Calculated properties

- ordered InSe₀.₅S₀.₅, sheet: DFT (PBEsol) (remark: doubtful) E_vac − E_VBM 6.10 eV
- ZnZr3C2 (P63/mmc): DFT (PBEsol) E_f -0.72 eV/atom
- Ni₃PdSc₄ (R3̄m, #166), (0001) biaxial strain, ε = -1%: MACE-MPA-0 (machine-learned potential) E_strain 1.646 meV/atom, average in-plane normal stress (+ tensile, − compressive) -1.600 GPa
- TaNbIr6 (P-6m2): DFT (PBEsol) calculated Eg 0.00 eV
- Hf6ScGaN (F-43m): r2SCAN meta-GGA density 11.51 g/cc, nearest-neighbor distance averaged over all atoms 2.440 Å, a 8.846 Å, mean bond length between the Sc site and its 12 nearest neighbours 3.128 Å
- GeHf₃O₈ (I4̄2m, #121), lattice parameters set to Hf₃SiO₈ values: SevenNet-l3i5+D3(BJ) (machine-learned potential) arithmetic mean of the Voigt and Reuss shear moduli 48.97 GPa, modulus of elasticity (Hill average) 137.5 GPa, C11 379.6 GPa, C12 227.7 GPa, C13 147.1 GPa, C33 350.0 GPa
- CoMnNi₂ (Pmmm, #47): MACE-MPA-0 (machine-learned potential) incompressibility 168 GPa
- Na2ZnSnSe4 (I-42m): HSE06 hybrid DFT volume per atom 24.5 A^3/atom
- C₄H₂₀B₄Cl₂N₂O₆ (P1̄, #2), +2.4% uniaxial strain parallel to [010]: HSE06+D3 calculated Eg 5.38 eV
- C₃TaTi₃ (Cmcm, #63): DFT (PBEsol) Debye characteristic temperature from elastic data 647.1 K
- Li₂SnTe₃ (Imm2, #44): DFT (PBEsol) me* 0.25 mₑ
- AgBaIn₆ (P4/mmm, #123): MS2 calculated Eg 0.00 eV
- AlCo₄GeMn₂ (R3̄m, #166): PET-OMat-S (machine-learned potential) incompressibility 215 GPa
- O₈SbV₃Zn₂ (R3̄m, #166): PET-OMat-S (machine-learned potential) (remark: not the ground state) C44 60.95 GPa, Poisson's ratio (Hill) 0.319, vL (polycrystal) 6.427 km s⁻¹, aggregate shear-wave velocity VS 3.314 km s⁻¹, Debye characteristic temperature from elastic data 481.1 K
- Zr6AlCrO2 (Amm2), at 8 GPa: r2SCAN meta-GGA a 8.701 Å, unit-cell parameter b 3.296 Å, lattice parameter c 11.19 Å, density 6.811 g/cc, nearest-neighbor distance averaged over all atoms 2.358 Å, shortest Zr–X distance (X in the first shell) 2.246 Å
- Ga2IBr (C2/m): rev-vdW-DF2 E_f -0.63 eV/atom
- BiGeI₆Tl (P312, #149): DFT (PBEsol) C13 11.37 GPa, C33 15.27 GPa, C44 6.62 GPa, Poisson's ratio (Hill) 0.349, vL (polycrystal) 1.989 km s⁻¹, aggregate shear-wave velocity VS 0.958 km s⁻¹
- As₂F₂O₆Zr (P3̄m1, #164), -2.4% uniaxial strain parallel to [0001]: SevenNet-0+D3(BJ) (machine-learned potential) volume per atom 15.4 A^3/atom
- Hf₂S₂Se₄V (Cm, #8), (001) biaxial strain, ε = -1%: HSE06+D3(BJ) maximum atom-resolved spin moment 1.700 μB
- InN₄ScY₂ (Pmm2, #25): DFT (PBEsol) volume per atom 13.1 A^3/atom
- S₂Se₄W₃ (P3m1, #156), +1% uniaxial strain parallel to [112̄0]: r2SCAN+D3(BJ) hole effective mass mh* harmonically averaged over directions 0.829 mₑ, E_strain 1.206 meV/atom, uniaxial tensile stress (negative in compression) 1.966 GPa
- ordered Na₀.₈Li₀.₂I (R3̄m, #166), (112̄0) biaxial strain, ε = +2%: DFT (PBEsol) volume per atom 32.2 A^3/atom
- HfWCSi (R3m): r2SCAN meta-GGA volume per atom 14.2 A^3/atom
- H₆Rb₃Rh (Fm3̄m, #225), at 1.5 GPa: PET-MAD-S 1.6 (machine-learned potential) volume per atom 15.5 A^3/atom